{"compound": "rhombohedral BaSr₂CaHf₂Ti₂O₁₂", "space_group": "R3m, no. 160", "method": "MACE-MPA-0 (machine-learned potential)", "remark": "without LO-TO splitting", "highest phonon wavenumber at q = 0 (without LO–TO splitting) [1/cm]": 846}
{"compound": "orthorhombic C₈O₄Se₂", "space_group": "Pca2₁, no. 29", "method": "rVV10", "remark": "without LO-TO splitting", "highest phonon wavenumber at q = 0 (without LO–TO splitting) [1/cm]": 1758}
{"compound": "trigonal Co₅RhPt₂", "space_group": "P3m1, no. 156", "method": "MACE-MPA-0 (machine-learned potential)", "remark": "without LO-TO splitting", "highest phonon wavenumber at q = 0 (without LO–TO splitting) [1/cm]": 259}
{"compound": "tetragonal Sr₂Al₂O₅", "space_group": "P4/mmm, no. 123", "method": "PBEsol", "remark": "without LO-TO splitting", "highest phonon wavenumber at q = 0 (without LO–TO splitting) [1/cm]": 861}